Simulation summary

Calculations on ordered Hf0.6Zr0.4SSe in Cm with rev-vdW-DF2 yield a ΔH_f of -1.54 eV per atom.
With DFT-PBEsol, we obtain for Hg_{Ga} (site 2 of 3) in ordered In0.625Ga0.375Se0.625S0.375 in P3m1 (doped with 16.7% mercury) (remark: doubtful) a total magnetic moment per cell of 0.000 μ_B and a largest on-site spin moment of 0.000 μ_B.
Calculations on the (11-20) face of Ti3WAl2C2 in P3m1 (6.0 Å thick) with HSE03 yield an electron work function of 3.46 eV.
Calculations on the (110) face of Ti2Pd2GaBi in I-42d (4.3 Å thick) with hybrid DFT (HSE06) yield an ionization potential of 4.33 eV.